DFT results

crystal & space group & system & method & remark & result \\
\hline
Sc2Co2Si & P-1 & neutral Co vacancy, 30-atom cell, from the pure elements & HSE06 & doubtful: it includes the strain energy of another functional's geometry & formation energy 0.85 eV \\
trigonal Cu2Pt7 & P-31m & - & PET-OMAD-S (machine-learned potential) & - & volume 14.3 Å³/atom \\
CoC4N2H4Cl2 & - & P_C defect in a sheet, 1 out of 8 & HSE06 & doubtful: the run may have ended in a false, metastable or unconverged electronic or spin state & calculated widest gap near the Fermi level 1.585 eV; calculated gap between filled and empty levels 1.585 eV; net spin moment of the cell 3 μB; largest spin moment on one atom 0.988 μB \\
rhombohedral Ti2Nb4TaC7 & R-3m & - & PBEsol & - & formation energy -0.73 eV/atom \\
monoclinic NiTi2P & P21/m & - & r²SCAN & - & shortest distance between two atoms 2.240 Å \\
Hf5Zn3 & P4/mmm & - & MACE-MPA-0 (machine-learned potential) & - & volume 19.3 Å³/atom \\
cubic Al2Sc6O & Fm-3m & (111) slab, 10.1 Å thick film & HSE06 & - & work function 3.84 eV \\
TaIr & I41/amd & - & r²SCAN & - & lattice constant a 3.898 Å; lattice constant c 8.380 Å \\
Ti2Pt2AlSb & I-42d & - & r²SCAN & doubtful & hole mass (harmonic mean over directions) 0.994 m_e \\
Cr3GaC & Cmcm & (110) surface, 10.9 Å film & BEEF-vdW & doubtful & magnetic moment 0.22 μB/atom \\
cubic Cr2Ta & Fd-3m & Bi_Ta defect, 1 out of 8 & PET-OMat-S (machine-learned potential) & - & substitution energy 2.51 eV \\
orthorhombic In4GeS3 & Pmmn & Au_Ge defect, 1 out of 4 & PBEsol & - & density of states within about 0.4 eV of the Fermi level 0.196 states/eV per atom \\
orthorhombic Cd2SeTe & Pmc21 & As_Se defect, 1 out of 8 & LDA & doubtful: it includes the strain energy of another functional's geometry & substitution energy 1.75 eV \\
DyPd2Pb & Fm-3m & - & r²SCAN & - & calculated band gap 0.00 eV \\
orthorhombic GaIn4As2Sb3 & Imm2 & (100) slab, 8.9 Å thick film & SCAN+rVV10 & - & calculated band gap 0.72 eV \\
rhombohedral Al2Ga3PSb4 & R3m & (11-20) slab, 8.5 Å thick film & r²SCAN & - & ionization potential 5.05 eV \\
ZnInNO & Pca21 & - & HSE06 & - & formation energy -0.70 eV/atom \\
MnFeAlB2 & C2/m & - & PBEsol+SOC & - & magnetic moment 0.39 μB/atom \\
monoclinic Cu4Y3Si2 & C2/m & - & LDA & - & formation energy -0.55 eV/atom \\
Cs2PdF4 & P4/mmm & Ba substituting for Cs, 1 in 8 & PET-OMat-S (machine-learned potential) & - & substitution energy -2.35 eV \\
TaPt2SSe5 & Cm & - & LDA & doubtful: it includes the strain energy of another functional's geometry & formation energy -0.45 eV/atom \\
monoclinic Ni2PtCo2 & C2/m & (001) slab, 12.1 Å thick film & PBEsol & - & work function 4.32 eV \\
orthorhombic V2SeS & Pmc21 & - & r²SCAN & - & formation energy -0.83 eV/atom \\
tetragonal Sc2Ba3O7 & I4/mmm & - & PBEsol & doubtful: a missing or small moment may come from starting with too little spin, or none & density of states within about 0.4 eV of the Fermi level 0.921 states/eV per atom \\
rhombohedral NbSrO3 & R-3c & (11-20) slab, 11.4 Å thick film & HSE06 & doubtful: it includes the strain energy of another functional's geometry & surface energy 1.34 J/m2 \\
monoclinic Ag2TeSO6 & Cm & - & r2SCAN+D3(BJ) & - & mean distance from S to its 3 nearest neighbours 1.523 Å; mean distance from Te to its 3 nearest neighbours 1.876 Å \\
Ba3CaMg2 & P4/mmm & neutral Mg vacancy, 24-atom cell & vdW-DF-C09 & - & density of states within about 0.4 eV of the Fermi level 1.089 states/eV per atom \\
tetragonal CuSrF4 & I4/mcm & S_F defect, 1 out of 16 & r2SCAN+D3(BJ) & - & substitution energy 4.77 eV \\
rhombohedral ZnAu2PtBa6 & R3 & v_Au^{0} defect (next to 6 Ba and 1 Pt), 30-atom host supercell & r²SCAN & - & density of states within about 0.4 eV of the Fermi level 0.829 states/eV per atom \\
Ba2CN2BrI & Cm & neutral I vacancy, 28-atom cell & BEEF-vdW & - & calculated widest gap near the Fermi level 2.655 eV; calculated gap between filled and empty levels 0.328 eV \\
tetragonal InMg3Co & P4/mmm & - & HSE06 & - & volume 22.1 Å³/atom \\
Ti2Mo3S10 & Cm & - & PET-MAD-S 1.6 (machine-learned potential) & doubtful: it includes the strain energy of another functional's geometry & formation energy -1.14 eV/atom \\